First-principles data

| compound | symmetry | theory | mean atomic volume [Å3/atom] |
|---|---|---|---|
| Sb6S3Se2Te4 | No. 8 | PET-OMat-S+D3(BJ) (machine-learned potential) | 28.1 |